Calculated properties

GeSi7 (Pm), Bi substituting for Ge, 1 in 4
functional: GGA-PBE
substitution energy: 1.5 eV

ZnGaAlO4 (Imma), point defect In_Zn, substituted fraction x = 1/4
functional: DFT-LDA
remark: doubtful: it includes the strain energy of another functional's geometry
substitution energy: 2.2 eV

Si2GeSn (P3m1), point defect Bi_Sn, substituted fraction x = 1/9
functional: SevenNet-l3i5 (machine-learned potential)
substitution energy: 0.7 eV

rhombohedral CsGeBr3 (R3m), Bi substituting for Ge, 1 in 7
functional: MACE-MPA-0 (machine-learned potential)
substitution energy: 0.1 eV